DFT results

r2SCAN+D4 run on Zn2Hg3Mg2SbTe6 [No. 1], intermediate pair (remark: doubtful: it includes the strain energy of another functional's geometry) finished: energy change ΔE on forming the pair from isolated defects = 0.193 eV
HSE06 run on Ga9In2Zn10Cu3La6 [No. 1], intermediate pair (remark: doubtful: it includes the strain energy of another functional's geometry) finished: energy change ΔE on forming the pair from isolated defects = 0.175 eV